Calculated properties

SiO2(101) (α-cristobalite) with 4.9 F nm⁻², ligand transfer F* + GeCl4 → Cl* + GeFCl3, which hands Cl to a top Si atom (originally bonded to 3 O and 1 F), 1.63 nm² cell; ωB97M-V//r2SCAN+rVV10 with a CCSD(T) cluster correction (remark: not checked against measurements); adsorption energy of the unreacted molecule (negative = exothermic): -0.38 eV; E_rxn, isolated reactants to isolated products: 0.65 eV; reaction energy to the adsorbed products, referenced to the separated reactants, excluding desorption: 0.37 eV; reaction energy of the product desorption step: 0.28 eV